MgZnW2O8 in P2; PBE; formation energy: -2.17 eV/atom
orthorhombic ordered Zr0.5Ti0.5VSi2 in #25; r²SCAN; unit-cell parameter a: 3.536 Å; b lattice parameter: 7.257 Å; c-axis length: 4.665 Å; calculated density: 4.901 g/cm^3; average nearest-neighbor distance: 2.515 Å
tetragonal ordered Sr0.5Ba0.5TiO3 in #123, ε_biax = +2% in the (001) plane; r2SCAN+D3(BJ); ΔE vs. the undeformed cell: 10.97 meV/atom; mean in-plane stress σ∥ (positive = tensile): 6.913 GPa
tetragonal GaBP2 in #115; GW (G₀W₀@PBE); computed Eg (direct): 1.521 eV
tetragonal ordered Ge0.2Si0.8C in #82; SevenNet-l3i5 (machine-learned potential); formation energy: -0.14 eV/atom
tetragonal Ta2O5 (tantalum oxide) in #139; r²SCAN; unit-cell parameter a: 5.247 Å; c-axis length: 9.554 Å; calculated density: 5.580 g/cm^3; average nearest-neighbor distance: 1.906 Å [measured: Ta2O5 (orthorhombic): density = 8 g/cm³]
orthorhombic RbPbI2Br in #47, 8 GPa; HSE06; computed Eg: 0.75 eV
ThO2 in Fm-3m, +2% biaxial strain in the (001) plane; r2SCAN+D3(BJ)-ATM (remark: doubtful); conduction-band effective mass: 1.50 m0